DFT results

At the DD-PBE0 on HSE06 geometries level, a fluorine–cadmium defect pair (F_N–Cd_Ga) in wurtzite GaN (P63mc, no. 186) (defect charge 0, electron spin 1/2, point symmetry ~C1) (remark: this charge is never the stable one) shows a summed spin population Σρ(Cd) of 0.11 electrons, a summed spin population Σρ(F) of 0.12 electrons, a summed spin population Σρ(Ga) of 0.40 electrons and a summed spin population Σρ(N) of 0.37 electrons.